DFT-PBEsol predicts that Co substituting for Ru in LaYRu4 [F-43m] (1 in 16) has a length of lattice vector a of 7.511 Å, a doped-site bond distance d_avg, averaged over the 6 nearest neighbours of 2.607 Å and a relative change in mean atomic volume of -0.892 %. optB88-vdW predicts that the V5RhPt4(110) surface [P4/mmm] (film thickness 5.7 Å) has a calculated VBM–CBM gap of 0.00 eV. DFT-PBEsol predicts that BeZn3Te4 [P-43m] has a bulk modulus of 53 GPa. r2SCAN+rVV10 gives HfZrNbVN4 [P1] (remark: doubtful: it includes the strain energy of another functional's geometry) a formation energy from the elements of -1.62 eV per atom.